Simulation summary

Compound & Symmetry & System & Theory & Remark & Result \\
\hline
yttrium dialuminide & Fd-3m & V_Al^{0}, 24-atom simulation cell & BLYP & - & electronic DOS in a window of about ±0.4 eV centered on the Fermi energy 0.625 states/eV per atom \\
lautite (CuAsS) & Pnma & (100) facet, 11.3 Å thin film & GGA-PBEsol & doubtful: the gap is so narrow that the bands may be crossed or inverted & computed smallest valence-to-conduction band gap at the same k-point 0.233 eV \\